DFT results

1. Y2Fe17C3 (R-3m): DFT-r2SCAN ΔHf -0.1 eV/atom
2. Y4OsBr4 (C2/c), no spin: DFT-PBE ΔHf -1.3 eV/atom
3. rhombohedral Ni3AuSi6 (R-3m): DFT-r2SCAN ΔHf -0.3 eV/atom
4. C15 LaRu2 (Fd-3m): DFT-PBE ΔHf -0.1 eV/atom
5. cotunnite-type PbBr2 (Pnma): optB86b-vdW ΔHf -0.9 eV/atom [experimental value: formation enthalpy = -279 kJ/mol (PbCl2 type)]
6. Cs4Al3F13 (P4/mmm): DFT (LDA) ΔHf -3.5 eV/atom
7. monoclinic K2WO3S (C2/m): DFT-r2SCAN ΔHf -2.1 eV/atom
8. monoclinic NiCr2Se4 (C2/m): DFT-r2SCAN ΔHf -0.7 eV/atom
9. monoclinic KNaPd2S4 (P21/m): r²SCAN+rVV10 ΔHf -0.8 eV/atom
10. Fe3Co4Al (R-3m): DFT-r2SCAN ΔHf -0.3 eV/atom
11. tetragonal K4IrO3Te (P42/mmc): DFT-r2SCAN ΔHf -1.2 eV/atom
12. Pb2ZnWO6 (Imm2): r²SCANh ΔHf -1.8 eV/atom
13. LiCoGe (P4/nmm): DFT-PBE ΔHf -0.3 eV/atom
14. Ta3C2S2 (P-6m2), no spin: DFT-PBE ΔHf -0.8 eV/atom
15. triclinic Sc4(SO3)(SO4)5 (P1): DFT-r2SCAN ΔHf -2.2 eV/atom
16. L10 NiPt (P4/mmm): DFT-r2SCAN ΔHf -0.1 eV/atom [experimental value: Pt0.5Ni0.5 (alloy, Fm-3m): formation enthalpy = -9.264 kJ/mol (298 K, solid solution, from solid Pt and Ni)]
17. trigonal As (P3m1): r²SCAN+rVV10 ΔHf 0.1 eV/atom [experimental value: As (yellow): formation enthalpy = 14.6 kJ/mol (relative to grey arsenic)]
18. CsCuCl3 (I4/mcm): r²SCAN+rVV10 ΔHf -1.5 eV/atom
19. Gd2W3O12 (C2/c): r²SCAN+U ΔHf -2.8 eV/atom [experimental value: formation enthalpy = -4607 kJ/mol (298 K)]
20. CaNiMnO5 (P-1): r²SCAN+U ΔHf -1.9 eV/atom
21. orthorhombic Li3Mg2TaO6 (Fddd): r²SCANh ΔHf -2.8 eV/atom
22. tetragonal Ti2H5 (P4/mmm): DFT-r2SCAN ΔHf -0.4 eV/atom
23. LiFeO2 (C2/c): r²SCAN+U ΔHf -1.9 eV/atom [experimental value: LiFeO2 (cubic, Fm-3m): formation enthalpy = -769 kJ/mol (298 K)]
24. orthorhombic GaOCl (Pca21): r²SCAN+rVV10 ΔHf -1.8 eV/atom